First-principles data

When MgHf2Ni2 (space group P4/mbm) is calculated with hybrid DFT (HSE06) (remark: doubtful: it includes the strain energy of another functional's geometry), the energy of formation is -0.36 eV/atom.
When Pt5In2 (space group Cccm) is calculated with r2SCAN+SOC (remark: doubtful: it includes the strain energy of another functional's geometry), the energy of formation is -0.38 eV/atom.
When BiIn$_2$NiPd (space group P3m1, no. 156) is calculated with DFT (PBEsol), the energy of formation is -0.18 eV/atom.
When In3Se4 (space group P-43m) is calculated with DFT (r2SCAN), the energy of formation is -0.59 eV/atom.
We ran DFT (PBEsol) on ordered Mg$_{0.5}$Zn$_{0.5}$S (space group Cm, no. 8) and found that its energy of formation is -1.10 eV/atom.
When ilmenite magnesium metastannate is calculated with DFT (LDA) (remark: doubtful: it includes the strain energy of another functional's geometry), the energy of formation is -2.44 eV/atom.
When NiTi$_2$ (space group Cmcm, no. 63) is calculated with hybrid DFT (HSE06) (remark: doubtful: it includes the strain energy of another functional's geometry), the energy of formation is -0.26 eV/atom. Measurements on NiTi2 (Fd-3m) find a formation enthalpy of -20 kcal/mol (298 K).
We ran DFT (LDA) on Cu$_7$Ag$_2$ (space group R$\bar{3}$, no. 148) (remark: doubtful: it includes the strain energy of another functional's geometry) and found that its energy of formation is 0.09 eV/atom.
When Ca2MgRh3 (space group P63/mmc) is calculated with vdW-DF3-opt1 (remark: doubtful: it includes the strain energy of another functional's geometry), the energy of formation is -0.45 eV/atom.
We ran vdW-DF2 on ZnLaCd$_4$ (space group Pmma, no. 51) (remark: doubtful: it includes the strain energy of another functional's geometry) and found that its energy of formation is -0.20 eV/atom.
When AuPt (space group P4/nmm, no. 129) is calculated with PET-OMat-S (machine-learned potential), the energy of formation is 0.01 eV/atom.
When TaTiNi10 (space group C2/m) is calculated with DFT (r2SCAN), the energy of formation is -0.23 eV/atom.